Calculated properties

ZrS2 (C2/m) | r²SCAN shifted to the HSE06 gap | principal refractive index at 589 nm (axis inclined 12° to c) 3.51 | n (λ = 589 nm, E at 13° to a) 3.74 | nb(589 nm) 3.91 [measured: ZrS2 (P-3m1): refractive index = 3.14 (in the basal plane)]
C18H10CrO5 (P-1, #2) | r²SCAN+rVV10 shifted to the HSE06 gap | principal refractive index at 589 nm (44° from b) 1.93 | n (λ = 589 nm, E at 36° to a) 2.06 | principal refractive index at 589 nm (axis inclined 43° to c) 2.24
Rb2In2Sb2O (C2/m, #12) | r²SCAN+rVV10 shifted to the HSE06 gap | refractive index at 589 nm nearly normal to the bc plane 2.86 | principal refractive index at 589 nm (axis inclined 10° to c) 3.46 | nb(589 nm) 4.38
Sr2BiCrO6 (C2/m, #12) | r²SCAN+U shifted to the HSE06 gap | nb(589 nm) 2.36 | principal refractive index at 589 nm (axis inclined 4° to c) 2.40 | refractive index at 589 nm nearly normal to the bc plane 2.45
Cu2FeOCl2 (Cmc21, #36) | r²SCAN+U shifted to the HSE06 gap | refractive index at 589 nm for light polarized along a 2.12 | nb(589 nm) 2.17 | refractive index at 589 nm for light polarized along c 2.16
SrZnGe2O6 (C2/c) | r²SCAN shifted to the HSE06 gap | n (λ = 589 nm, E at 4° to a) 1.72 | nb(589 nm) 1.73 | refractive index at 589 nm nearly normal to the ab plane 1.76
Ba2VO2F5 (P-1, #2) | r²SCAN shifted to the HSE06 gap | principal refractive index at 589 nm (axis inclined 51° to c) 1.62 | principal refractive index at 589 nm (axis inclined 39° to c) 1.71 | n (λ = 589 nm, E at 26° to a) 1.82
K2AgCdBr5 (Cmc21, #36) | r²SCAN+rVV10 shifted to the HSE06 gap | refractive index at 589 nm for light polarized along a 1.90 | nb(589 nm) 1.90 | refractive index at 589 nm for light polarized along c 1.91
Cs4SiS4 (P42/nmc) | r²SCAN+rVV10 shifted to the HSE06 gap | no(589 nm) 1.96 | refractive index at 589 nm for light polarized along c 1.95
Rb2Li2ThS4 (C2/m, #12) | r²SCAN+rVV10 shifted to the HSE06 gap | principal refractive index at 589 nm (axis inclined 7° to c) 2.11 | refractive index at 589 nm nearly normal to the bc plane 2.18 | nb(589 nm) 2.20
Cu2HfTe2Se (C2/m, #12) | r²SCAN shifted to the HSE06 gap | nb(589 nm) 3.09 | n (λ = 589 nm, E at 39° to a) 3.47 | principal refractive index at 589 nm (axis inclined 27° to c) 3.90
Ba2SrReO6 (R-3, #148) | r²SCAN shifted to the HSE06 gap | no(589 nm) 0.36 | refractive index at 589 nm for light polarized along c 0.02